Computed values

formula & symmetry & system & theory & energy of formation [eV] \\
\hline
Al$_9$Cu$_2$Pt$_4$ & P3m1, no. 156 & neutral v$_{\mathrm{Pt}}$ defect (site 1 of 4), 45-atom cell, from the pure elements & MACE-MPA-0 (machine-learned potential) & 3.11 \\